Simulation summary

Compound, Space group, Method, States at the Fermi level [per eV per atom]
hexagonal AgInY, P-6m2, DFT (r2SCAN), 0.64